Calculated properties

HSE06+D3(BJ) run on ordered SnS1.25Te0.75 (space group P3m1) finished: density of states within about 0.4 eV of the Fermi energy = 0.174 states/eV per atom
r²SCAN run on MnCoGe (space group I4mm) (remark: doubtful: it relaxed to a cell whose proportions differ from the given one's by over 8%) finished: lowest q = 0 optical phonon frequency ν_opt (minus sign if imaginary) = 171.5 cm^-1